Simulation summary

r²SCAN+rVV10 gives Ti2O3(01-12) [R-3c] grown on ScAl3N4(010) [Cm] [wurtzite (11-20)] (remark: this method failed a lab check: work of separation) a work of separation of 2.82 J/m^2.

r²SCAN+rVV10 gives LiPb(10-11) [R-3m] grown on Pd3S(001) [Cmcm] a work of separation of 2.45 J/m^2 and a d_min (film–substrate) of 2.43 Å.

r²SCAN+rVV10 gives I4/mmm In(110) on Fm-3m LaP(100) (remark: this method failed a lab check: work of separation) a work of separation of 1.01 J/m^2.

r²SCAN+rVV10 predicts that SnS(100) [Pnma] grown on MgO(100) [Fm-3m] has a work of separation of 0.445 J/m^2, a d_min (film–substrate) of 3.05 Å and an interface dipole barrier of 0.246 eV.

r²SCAN+rVV10 gives PtAs2(100) [Pa-3] grown on BiOBr(001) [P4/nmm] a work of separation of 0.258 J/m^2, a d_min (film–substrate) of 3.24 Å and an interface dipole barrier of 0.166 eV.

r²SCAN+rVV10 gives P42/nmc HfO2(100) on Fm-3m YN(100), fit 2 a work of separation of 2.28 J/m^2, a d_min (film–substrate) of 2.28 Å and an interface dipole barrier of 0.897 eV.

r²SCAN+rVV10 predicts that Ia-3 Sc2O3(110) on Ia-3 In2O3(110) has a work of separation of 3.03 J/m^2, a d_min (film–substrate) of 2.08 Å and an interface dipole barrier of -0.790 eV.

r²SCAN+rVV10 gives I41/a CaWO4(001) on R-3m BaTiF6(10-10) a work of separation of 0.487 J/m^2, a d_min (film–substrate) of 2.35 Å and an interface dipole barrier of 0.193 eV.

r²SCAN+rVV10 predicts that As2Se3(010) [P21/c] grown on BaTiF6(01-12) [R-3m] has a work of separation of 0.206 J/m^2, a d_min (film–substrate) of 2.84 Å and an interface dipole barrier of 0.0262 eV.

r²SCAN+rVV10 gives P6/mmm NbAu2(11-20) on Fm-3m Cu(100) a work of separation of 3.65 J/m^2, a d_min (film–substrate) of 2.51 Å and a contact potential Vc of 0.686 eV.

r²SCAN+rVV10 predicts that Fm-3m Cu(110) on R-3c IrF3(01-12), fit 3 (remark: this method failed a lab check: work of separation) has a work of separation of 1.75 J/m^2.

r²SCAN+rVV10 predicts that Fm-3m Ir(110) on R-3m Bi2Te3(0001) (remark: this method failed a lab check: work of separation) has a work of separation of 2.30 J/m^2.